DFT results

r2SCAN+rVV10 gives Rb4Tl4SrO5 (I4/mmm) a net moment of 0.00 μB/atom. r2SCAN+rVV10 gives NiS3 (Pnnm) a net moment of 0.25 μB/atom. r2SCAN meta-GGA predicts that RbEr(SO4)2 (R32) (remark: 4f moments left out) has a net moment of 0.00 μB/atom. r2SCAN meta-GGA gives MnFe2S4 (Pmn21) a net moment of 0.00 μB/atom. r2SCAN meta-GGA predicts that Th2NH3 (P-3m1) has a net moment of 0.00 μB/atom. DFT (PBE) predicts that LiCuAl2 (Cmcm) has a net moment of 0.00 μB/atom. r2SCAN+U predicts that Fe5V3O12 (C2) has a net moment of 0.05 μB/atom. HSE06 hybrid DFT gives Cs2NaAcCl6 (Fm-3m) a net moment of 0.00 μB/atom. DFT (PBE) predicts that Y3TlN (Pm-3m) has a net moment of 0.00 μB/atom. r2SCAN+U gives MgCrO4 (Cmcm) a net moment of 0.00 μB/atom. DFT (PBEsol) gives Cs2RbBiF6 (R3) a net moment of 0.00 μB/atom. r2SCAN meta-GGA gives AuBP2 (P42/ncm) a net moment of 0.00 μB/atom. r2SCAN meta-GGA predicts that Ba2Pb5Bi (I4/mmm) has a net moment of 0.00 μB/atom. r2SCAN+rVV10 predicts that AgInTe2 (Pmc21) has a net moment of 0.00 μB/atom. r2SCAN meta-GGA predicts that K2LaNbO4(O2) (P-421m) has a net moment of 0.00 μB/atom. BEEF-vdW gives UPtAs (P63/mmc) (remark: the magnetic order is undecided) a net moment of 0.93 μB/atom. r2SCAN+U+rVV10 gives K3MnInCl6 (R-3m) a net moment of 0.00 μB/atom. r2SCAN meta-GGA gives NaLi2N (P63/mmc) a net moment of 0.00 μB/atom. r2SCAN meta-GGA predicts that LiMn2F5 (I-42m) has a net moment of 0.00 μB/atom. r2SCAN+rVV10 gives NbI3 (P63/mcm) a net moment of 0.41 μB/atom. r2SCAN+U predicts that Mg2Ni4PtO8 (I4/mmm) has a net moment of 0.00 μB/atom. r2SCAN meta-GGA gives TiMn4ZnGa2 (I41/amd) a net moment of 1.46 μB/atom. r2SCAN meta-GGA gives Lu2Pt3Au3 (R-3m) a net moment of 0.00 μB/atom. r2SCAN+U gives CrOF2 (I41/amd) (remark: the magnetic order is undecided) a net moment of 0.50 μB/atom.